Calculated properties

The (110) facet of Sn4PbTe5 (I4/mmm) (9.7 Å film) was studied in GGA-PBE, where its ionization energy equals 4.25 eV.

Within GGA-PBE, a (010) film of TiRe (about 9 Å thick ({110} on the underlying cubic axes), with Hf for the outermost Ti) is found to have a density of states within about 0.2 eV of the Fermi level of 1.075 states/eV per atom.

A free-standing 2D crystal of W2MoS3Te3 was studied in PET-OMAD-S (machine-learned potential), where its mean in-plane Young's modulus of the sheet equals 112.3 N/m.

ScGe2SbS5 (P3m1) was studied in DFT-LDA, where its volume equals 20.0 Å³/atom.

Within r2SCAN+SOC, the (100) surface of TaMo2 (Fmmm) (4.8 Å film) is found to have a density of states within about 0.2 eV of the Fermi level of 1.339 states/eV per atom.

Within PW91, NbZrBa2O6 (Fm-3m) (remark: doubtful) is found to have a density of states within about 0.4 eV of the Fermi level of 0.208 states/eV per atom.

The N_i[0] defect in Cu2As (P4/nmm) (24-atom cell, Cu-rich) was studied in PET-OMat-S (machine-learned potential), where its formation energy equals 2.21 eV.

Within GGA-PBEsol, the (001) facet of galena (PbS) (5.9 Å film) is found to have a surface energy of 0.19 J/m2.

Within rev-vdW-DF2, a neutral Se vacancy (site 3 of 4) in Ga2TeSe (P3m1) (48-atom cell, from the pure elements) (remark: doubtful: it includes the strain energy of another functional's geometry) is found to have a formation energy of 2.86 eV.

Within GGA-PBEsol, SiGeN2O (P21) is found to have a mean distance from Si to its 4 nearest neighbours of 1.708 Å and a mean distance from Ge to its 4 nearest neighbours of 1.814 Å.

The (11-20) surface of In4AlP3As2 (R3m) (8.3 Å film) was studied in GGA-PBEsol, where its surface energy equals 0.60 J/m2.

Within vdW-DF, SnGe3 (C2/m) (remark: doubtful) is found to have a density of states within about 0.2 eV of the Fermi level of 0.043 states/eV per atom.

Within GGA-PBEsol, a free-standing 2D crystal of MoW2S3Se3 (remark: doubtful) is found to have an electron affinity of 3.62 eV.

Within rSCAN, the V_N[0] defect (next to 2 B) in AlB2N3 (Cm) (30-atom cell) is found to have a net spin moment of the cell of 1 μB and a largest spin moment on one atom of 0.184 μB.

Within GGA-PBEsol, Si3GeO8 (P3m1) (remark: doubtful: the cell and its end members may not have kept one structure) is found to have an energy of mixing from SiO2 and GeO2 in the P63/mmc structure of 9.632 meV/atom.

The (11-20) facet of Al3CuPt (P3m1) (6.4 Å film) was studied in DFT-LDA, where its work function equals 4.68 eV.

Ta2NbC3 (P-3m1) was studied in r2SCAN meta-GGA, where its volume equals 11.2 Å³/atom.

Within GGA-PBE, CrAuS2 (R-3m) is found to have a calculated band gap of 0.64 eV.

The (100) facet of WGeSi (I4mm) (9.8 Å film) was studied in optB88-vdW, where its density of states within about 0.2 eV of the Fermi level equals 0.552 states/eV per atom.

Ta3Co8Al (C2/m) was studied in GGA-PBEsol, where its volume equals 11.9 Å³/atom.

The (10-10) surface of lonsdaleite (C) (P63/mmc) (17.4 Å film, hydrogen-capped) was studied in vdW-DF (remark: doubtful: it includes the strain energy of another functional's geometry), where its surface energy relative to the bulk and H2 molecules equals -0.440 J/m².

Within GGA-PBEsol, TiN is found to have a density of states within about 0.4 eV of the Fermi level of 0.424 states/eV per atom.

Within r2SCAN meta-GGA, the (100) facet of PdPt4 (C2/m) (12.0 Å film) is found to have a density of states within about 0.2 eV of the Fermi level of 1.660 states/eV per atom.

In4FeMnO8 (F-43m) was studied in GGA-PBEsol (remark: not the ground state), where its density equals 6.386 g/cm³, its mean distance to the nearest neighbour equals 2.084 Å, its lattice constant a equals 8.988 Å, its mean distance from Fe to its 4 nearest neighbours equals 2.028 Å and its mean distance from Mn to its 4 nearest neighbours equals 2.065 Å.

The (10-10) facet of wurtzite AlSb (3.8 Å film) was studied in SCAN, where its ionization energy equals 5.41 eV. When AlSb (phase not stated) is measured, the ionisation energy is 5.22 eV (photothreshold).

Within GGA-PBEsol, the (0001) facet of rhombohedral Sb (7.4 Å film) is found to have a surface energy of 0.27 J/m2.

Mo2W3Nb2 (R3m) was studied in GGA-PBEsol, where its lattice constant a equals 4.482 Å and its lattice constant c equals 19.33 Å.

Within SevenNet-l3i5 (machine-learned potential), the (001) facet of alpha-Fe (12.5 Å film) is found to have a surface energy of 2.36 J/m2. As measured, Fe (bcc, Im-3m) has a mean surface energy of 2.1 J/m².

Within GGA-PBEsol, the (100) facet of CdMgF4 (Cmmm) (7.0 Å film) is found to have a surface energy of 0.58 J/m2.

Within PET-MAD-S 1.6 (machine-learned potential), the (100) facet of NiTiSi2 (Pmn21) (7.6 Å film) is found to have a surface energy of 1.62 J/m2.

Within GGA-PBEsol, the (0001) facet of Fe3Re (P63/mmc) (4.0 Å film) is found to have a work function of 4.90 eV.

Within WC, the (100) facet of Hg5S4Se (I-4m2) (6.3 Å film) (remark: doubtful: it includes the strain energy of another functional's geometry) is found to have a surface energy of 0.33 J/m2.